First-principles data

compound, space group, method, excess of the least direct gap over the band gap by DD-r2SCANH [eV]
C2S, "I-42d, tetragonal", DD-r2SCANH, 0.09
K7P3, "P6_3/mmc, hexagonal", DD-r2SCANH, 0.00